Computed values

compound & space group & theory & remark & Debye temperature from elastic constants [K] \\
\hline
Pt2AuCu & R-3m & PBEsol & - & 257.6 \\
FeSeO4 & Pmn21 & PBEsol & not the ground state & 403.8 \\
MoCo$_2$ & Cmcm & PBEsol & - & 530.7 \\
InGa$_6$PN$_3$Sb$_3$ & Cm & PET-OMat-S (machine-learned potential) & - & 277.5 \\
Ni8Au3 & C2/m & PET-OMat-S (machine-learned potential) & - & 299.9 \\
TlIn3Cu2Cl4Br4 & Amm2 & PET-OMAD-S (machine-learned potential) & - & 162.4 \\
BaMgGe & Pnma & MACE-MPA-0 (machine-learned potential) & - & 216.9 \\
MoCoNi$_2$Si$_5$ & Imm2 & PBEsol & - & 488.8 \\
Sc$_3$AlO & Pmmm & r2SCAN & - & 480.5 \\
Ca$_4$AgAu$_2$Bi & R$\bar{3}$m & PET-OMat-S (machine-learned potential) & - & 169.7 \\
Cu$_4$Zn$_2$Ge$_2$SeS$_3$Te$_4$ & Cm & PET-OMat-S (machine-learned potential) & - & 250.4 \\
Li$_3$CuCl$_4$ & R3m & PBEsol & - & 240.6 \\